| Crystal | Space group | Case | Functional | Remark | Result |
|---|---|---|---|---|---|
| HgZn₄SeTe₄ | R3m | point defect Al_Hg, 1 out of 4 | hybrid DFT (HSE06) | - | computed widest gap near the Fermi level 1.088 eV; computed gap between filled and empty levels 0.000 eV |
| YScIn₂N₄ | P4mm | - | HSE12s | - | computed smallest direct gap 1.870 eV |
| NbPd₁₂Sn₃ | P4/mmm | neutral point defect Sn_Pd (site 2 of 5), 32-site supercell | DFT (r2SCAN) | - | mean outward shift of the defect site's first shell of neighbours -0.001 Å; largest shift of a host atom 0.033 Å |
| TaIr3 | R-3m | - | DFT-PBEsol | - | density of states within about 0.4 eV of the Fermi level 0.400 states/eV per atom; shear modulus (Hill average) 214.4 GPa; Young's modulus (Hill average) 535.6 GPa; elastic constant C11 660.6 GPa; elastic constant C12 212.3 GPa; elastic constant C13 185.7 GPa |
| Ti₂VGe₆ | C222 | (001) face, 6.7 Å thick film | DFT (r2SCAN) | - | mean distance to the nearest neighbour 2.612 Å; distance between the film's outermost nuclei 4.576 Å; shortest distance between two atoms 2.585 Å |
| rhombohedral LaCuO₃ | - | point defect Bi_Cu, 1 out of 8 | r2SCAN+SOC | doubtful: it includes the strain energy of another functional's geometry | substitution energy 0.40 eV |
| YSc₃BiTe₃ | Amm2 | - | PET-MAD-S 1.6 (machine-learned potential) | - | energy of formation -1.25 eV per atom |
| InAlBP3 | Imm2 | (010) surface, 3.7 Å film | HSEsol | - | computed smallest direct gap 1.685 eV |
| NiBiTe | P3m1 | - | DFT (LDA) | - | density of states within about 0.2 eV of the Fermi level 0.424 states/eV per atom; mean Fermi velocity 7.177 10⁵ m/s |
| GaAl₃B₂P₆ | C2 | point defect Si_P (next to 2 Al and 2 B), 1 out of 18 | hybrid DFT (HSE06) | doubtful | computed widest gap near the Fermi level 0.454 eV |
| Be₄CdZn₃Te₈ | P3m1 | neutral point defect V_Te (site 6 of 8), supercell size: 48 atoms, reference: pure elements | DFT (r2SCAN) | - | defect formation energy 1.36 eV |
| Rb₅H₃Cl₂ | C2/m | (100) face, 12.5 Å thick film | GAM | doubtful: it includes the strain energy of another functional's geometry | surface energy 0.29 J/m² |
| MgZn₅S₅Te | P3m1 | point defect Br_S (site 5 of 5), 1 out of 15 | hybrid DFT (HSE06) | - | computed widest gap near the Fermi level 0.846 eV; computed gap between filled and empty levels 0.000 eV |
| RbSnBi | P63mc | neutral Rb vacancy, 24-atom cell, from the pure elements | r2SCAN+D3(BJ) | - | defect formation energy 1.92 eV |
| thallous fluoride (TlF) | - | (010)-oriented film, thickness ≈ 9 Å, In substituted for the outermost Tl | DFT (LDA) | - | ionization potential 5.77 eV |
| AuSbTe | C2/c | (110) face, 12.6 Å thick film | hybrid DFT (HSE06) | - | surface energy 0.17 J/m² |